Formula & Symmetry & Method & Remark & Result \\
\hline
Rh2CoNiAl4 & P4mm & PET-OMat-S (machine-learned potential) & - & elastic modulus C44 113.6 GPa; Hill-averaged Poisson ratio 0.286; longitudinal sound speed in the polycrystalline material 6.440 km s⁻¹; transverse wave speed cT in a polycrystalline solid 3.528 km s⁻¹; θD from the mean sound velocity 501.8 K \\
Ga₃InBSb₅ & No. 160 & PET-MAD-S 1.6 (machine-learned potential) & - & elastic modulus C44 27.58 GPa; Hill-averaged Poisson ratio 0.255; theoretical Vickers hardness (Hv, empirical model) 4.607 GPa; longitudinal sound speed in the polycrystalline material 4.055 km s⁻¹; transverse wave speed cT in a polycrystalline solid 2.325 km s⁻¹; θD from the mean sound velocity 254.0 K \\
intermetallic Hf₄RuRh & No. 123 & PET-OMat-S (machine-learned potential) & - & elastic modulus C44 63.74 GPa; Hill-averaged Poisson ratio 0.318; longitudinal sound speed in the polycrystalline material 4.142 km s⁻¹; transverse wave speed cT in a polycrystalline solid 2.140 km s⁻¹; θD from the mean sound velocity 268.8 K \\
CuAlBr₄ (copper aluminum bromide) & No. 82 & PET-MAD-S 1.6 (machine-learned potential) & - & elastic modulus C44 12.77 GPa; Hill-averaged Poisson ratio 0.221; longitudinal sound speed in the polycrystalline material 2.403 km s⁻¹; transverse wave speed cT in a polycrystalline solid 1.437 km s⁻¹; θD from the mean sound velocity 153.2 K \\
intermetallic TiCo₅ & No. 216 & r²SCAN & doubtful & elastic modulus C44 95.17 GPa; largest atomic spin magnetic moment 1.884 Bohr magnetons; Hill-averaged Poisson ratio 0.305; longitudinal sound speed in the polycrystalline material 5.942 km s⁻¹; transverse wave speed cT in a polycrystalline solid 3.144 km s⁻¹; θD from the mean sound velocity 459.6 K \\
Bi₂Ba₅OSe & No. 123 & SevenNet-0+D3(BJ) (machine-learned potential) & - & elastic modulus C44 9.57 GPa; Hill-averaged Poisson ratio 0.317; longitudinal sound speed in the polycrystalline material 2.866 km s⁻¹; transverse wave speed cT in a polycrystalline solid 1.485 km s⁻¹; θD from the mean sound velocity 147.3 K \\
Ir₃Te₂ (iridium telluride) & No. 155 & PET-OMat-S (machine-learned potential) & - & elastic modulus C44 24.94 GPa; Hill-averaged Poisson ratio 0.375; longitudinal sound speed in the polycrystalline material 3.802 km s⁻¹; transverse wave speed cT in a polycrystalline solid 1.699 km s⁻¹; θD from the mean sound velocity 208.8 K \\
Ga₃InAs₃Sb & No. 160 & MACE-MPA-0 (machine-learned potential) & - & elastic modulus C44 19.17 GPa; Hill-averaged Poisson ratio 0.310; theoretical Vickers hardness (Hv, empirical model) 3.136 GPa; longitudinal sound speed in the polycrystalline material 3.808 km s⁻¹; transverse wave speed cT in a polycrystalline solid 1.997 km s⁻¹; θD from the mean sound velocity 222.4 K \\